Computed values

Hf4C2SiGe (P-6m2) | HSE12 | electronic DOS in a window of about ±0.4 eV centered on the Fermi energy: 0.289 states/eV per atom
CoCuIn2 (P4/mmm), neutral indium-on-copper antisite defect, calculated in a cell of 32 atoms | PBEsol | electronic DOS in a window of about ±0.4 eV centered on the Fermi energy: 0.470 states/eV per atom | total magnetic moment per cell: 0.000 μ_B | largest atomic spin magnetic moment: 0.713 μ_B
Ta4AuC3 (P63/mmc), In substituting for Au, 25% In | PBEsol | electronic DOS in a window of about ±0.4 eV centered on the Fermi energy: 0.352 states/eV per atom
MgZrRhZn (F-43m), neutral zirconium-on-zinc antisite defect, calculated in a cell of 32 atoms | PBEsol | electronic DOS in a window of about ±0.4 eV centered on the Fermi energy: 0.637 states/eV per atom